Formula, Symmetry, Case, Method, Remark, Formation energy from the elements [eV atom⁻¹]
Rb₂H₂Te, C2/c, -, mBEEF, -, -0.74
CsY2TlS4, P-6m2, -, PBEsol, -, -1.71
ZnGa₂SnN₄, I4̄, -, PBEsol, -, -0.33
Zr2Co2BiSb, P-4m2, 1 + 1 superlattice, PET-OMat-S (machine-learned potential), -, -0.58
Ru3Rh2Pt, P3m1, -, mBEEF, -, 0.03
silver zinc phosphate (AgZnPO₄), I4̄, -, TPSS, doubtful: it includes the strain energy of another functional's geometry, -1.60
cesium ozonide (CsO₃), P2₁, -, HSE06, -, -0.37
BaIn₂Se₂Te₂, Cccm, -, vdW-DF3-opt1, -, -0.87
Mg₂AgZn₂Hg, C2/m, -, PET-MAD-S 1.6 (machine-learned potential), -, -0.12
Hf2SnS2Se4, P3m1, -, HSE06+D3(BJ), -, -1.25
Ag₂RbPS₄, I4̄2m, -, RPA@r2SCAN, -, -0.65
MgY2ScC, P4/mmm, -, HSE06, -, -0.36